Formula & Functional & Remark & Result \\
\hline
Σ5 (210) coincidence site lattice (CSL) boundary in Cu & r2SCAN (our DFT code, on a learned potential's structure, coarse mesh) & - & GB energy 1.01 J m⁻² \\
(10-13) grain boundary in Ru, second form, with O for its roomy atom and S for its tight atom & r2SCAN (CP2K, on a learned potential's structure) & - & specific GB resistivity γ 0.8225 fΩ m² \\
O/Au(111) adsorption system & r2SCAN (our DFT code) & - & adsorption energy of oxygen at a coverage of 1/4 ML -0.0843 eV; work function change at 1/4 ML 0.46 eV; surface-normal vibrational wavenumber of O at 1/4 ML 370 1/cm \\
Sb substituting for Si in plane 5 (site 3, 4 Si neighbors) at the a-Ni$_{0.50}$Si$_{0.50}$/Si interface, sample 4 & r2SCAN (VASP, relaxed, k points: 6, spin orbit: False) & - & segregation energy E$_{seg}$ from the bulk -0.48 eV; change in electron Schottky barrier height -1.24 eV; ΔV on dopant incorporation 7.77 Å³ \\
Σ19(116) grain boundary in Cu with C in hole 1 and S in hole 2 and C for its roomy atom and S for its tight atom & PET-MAD (a learned potential, grain ang: 18, relaxed ang: 14) & - & segregation energy normalized by the number of defects -0.576 eV; GB energy -0.155 J m⁻²; excess volume per unit grain boundary area 1.49 Å \\
O-doped Mo Σ19(116) grain boundary (interstitial site 2) & DFT-r2SCAN & - & segregation energy normalized by the number of defects -2.37 eV; GB energy 0.906 J m⁻²; excess volume per unit grain boundary area 0.385 Å; specific GB resistivity γ 0.9264 fΩ m² \\
the insertion of SiH(NH2) into H3C-SiH3 & OrbMol (a learned potential, on PBE0 structures) & - & barrier to insertion 103.05 kJ/mol; product energy relative to separated reactants -139.16 kJ/mol; triplet energy of the inserting species relative to its singlet 185.13 kJ/mol \\
oxygen on Pt(111) at -1.5% strain & the mean of r2SCAN and BEEF-vdW & the structure didn't stay intact & adsorption energy of oxygen at a coverage of 1/4 ML -0.906 eV; differential adsorption energy of oxygen on going from 1/4 to 1/2 monolayer -0.348 eV; ΔE$_{ads}$(O, 1/2 → 1 ML) 0.927 eV; work function change at 1/4 ML 0.11 eV; surface-normal vibrational wavenumber of O at 1/4 ML 478 1/cm; surface–subsurface layer swap energy with adsorbed O 0.00 eV/atom \\
Σ5(310) molybdenum grain boundary with sulfur occupying interstitial position 3 & LDA (Quantum ESPRESSO, on a learned potential's structure) & - & segregation energy normalized by the number of defects -2.55 eV; GB energy -0.887 J m⁻² \\
In substituting for Si in plane 1 (site 2, 4 Si neighbors) at the a-Ti$_{0.50}$Si$_{0.50}$/Si interface, sample 20 & PET-MAD (a learned potential, unrelaxed) & - & segregation energy E$_{seg}$ from the bulk -0.513 eV \\
Se substituting for Si on the film side of the interface between Si and amorphous Ti$_{0.50}$Si$_{0.50}$ (sample 23, site 11, coordinated by 6 Ti and 3 Si) & r2SCAN (VASP, relaxed) & - & segregation energy E$_{seg}$ from the bulk -0.941 eV; change in electron Schottky barrier height 0.0125 eV; ΔV on dopant incorporation 3.96 Å³ \\
B-on-Si defect in atomic layer 5 (site 8, next to 4 Si atoms) of the Si/amorphous Ti$_{0.50}$Si$_{0.50}$ junction, wide sample 1 & r2SCAN (our DFT code, on VASP's structure) & - & segregation energy E$_{seg}$ from the bulk -0.664 eV; change in electron Schottky barrier height 0.432 eV \\
O on 2 ML Ru/Os(0001) under -2% strain & r2SCAN (our DFT code, four layers) & - & adsorption energy of oxygen at a coverage of 1/4 ML -2.93 eV; differential adsorption energy of oxygen on going from 1/4 to 1/2 monolayer -2.35 eV; work function change at 1/4 ML 0.16 eV; surface-normal vibrational wavenumber of O at 1/4 ML 504 1/cm \\
Σ5(210) Ir GB with P_Ir at the compressed site & DFT-r2SCAN & - & segregation energy normalized by the number of defects -1.90 eV; GB energy -0.215 J m⁻²; excess volume per unit grain boundary area 1.07 Å; specific GB resistivity γ 1.002 fΩ m² \\
substitutional S on Si site 2 (4 Si neighbors) in the film of the amorphous Ti$_{0.50}$Si$_{0.50}$/Si contact (sample 18) & HSE06+SOC & - & segregation energy E$_{seg}$ from the bulk -1.35 eV; change in electron Schottky barrier height -0.854 eV \\
B hopping along Si¹⁺-Si¹⁺-CH2(for O) at a Si(110)/SiO2 interface, model A (entry 30: Si-Si 2.36 Å, Si-O-Si 143°) at -1.2% strain & PET-MAD (a learned potential) & - & energy difference for the hop (final minus initial) 0.362 eV; energy barrier for the hop 0.551 eV \\